Calculated properties

formula	symmetry	system	functional	remark	result
TiNbN2	I41/amd	(001) surface, 8.6 Å film	optB88-vdW	-	work function 3.3 eV
Ge3C2S2	P3, no. 143	neutral C_i, 28-atom cell, μ_i = μ_i(pure element)	r2SCAN+D3(BJ)	doubtful: it includes the strain energy of another functional's geometry	formation energy 1.2 eV
Ga2Al3Sb5	C2, no. 5	(100)-oriented surface, 14.6 Å thick	r2SCAN+rVV10	-	calculated smallest direct gap 0.508 eV
Ag2SbPS6	Cm, no. 8	-	DFT (r2SCAN)	-	density 3.970 g/cm³; mean distance to the nearest neighbour 2.228 Å; lattice constant a 11.78 Å; lattice constant b 7.141 Å; lattice constant c 6.853 Å; β of the conventional cell 125.6 °